FeInB2O6 (R-3, rhombohedral), +2% axial strain along [11-20] at fixed cross-section
functional: HSE
remark: not the ground state
lowest optical phonon at the zone centre (negative if imaginary): 175.3 cm⁻¹

SnIn2ZnN4 (I-4, tetragonal), [100]–[001] shear strain: +2.25%
functional: r²SCAN
lowest optical phonon at the zone centre (negative if imaginary): 128.2 cm⁻¹